AlSb/In0.0625Ga0.9375As0.0625Sb0.9375 on AlSb(001) by HSE06 + spin-orbit coupling → CBO (In₀.₀₆₂₅Ga₀.₉₃₇₅As₀.₀₆₂₅Sb₀.₉₃₇₅ relative to AlSb) -0.719 eV, VBO (AlSb relative to In₀.₀₆₂₅Ga₀.₉₃₇₅As₀.₀₆₂₅Sb₀.₉₃₇₅) -0.488 eV, calculated band gap of AlSb 1.543 eV, calculated band gap of In₀.₀₆₂₅Ga₀.₉₃₇₅As₀.₀₆₂₅Sb₀.₉₃₇₅ 0.336 eV
interface of HgₓMg₁₋ₓTe (x = 0.0625) with CdTe, (001) orientation, at the in-plane lattice constant of CdTe by HSE06 + spin-orbit coupling → CBO (CdTe relative to Hg₀.₀₆₂₅Mg₀.₉₃₇₅Te) -0.865 eV, VBO (Hg₀.₀₆₂₅Mg₀.₉₃₇₅Te relative to CdTe) -0.551 eV, calculated band gap of Hg₀.₀₆₂₅Mg₀.₉₃₇₅Te 2.682 eV, calculated band gap of CdTe 1.266 eV
interface of β-AlInₓGa₁₋ₓO₃ (x = 0.25) with β-(AlₓGa₁₋ₓ)₂O₃ (x = 0.375), (−201) orientation, at the in-plane lattice constant of β-Al₀.₇₅Ga₁.₂₅O₃ by a dielectric-dependent hybrid + spin-orbit coupling → CBO (β-Al₀.₇₅Ga₁.₂₅O₃ relative to β-AlIn₀.₂₅Ga₀.₇₅O₃) -0.009 eV, calculated band gap of β-AlIn₀.₂₅Ga₀.₇₅O₃ 5.834 eV, calculated band gap of β-Al₀.₇₅Ga₁.₂₅O₃ 5.946 eV
interface of LaAlₓLu₁₋ₓO₃ (x = 0.5) with PbSnO₃, (001) orientation, at the in-plane lattice constant of PbSnO₃ by a dielectric-dependent hybrid + spin-orbit coupling (remark: this method failed a lab check: barrier for electrons) → CBO (PbSnO₃ relative to LaAl₀.₅Lu₀.₅O₃) -2.900 eV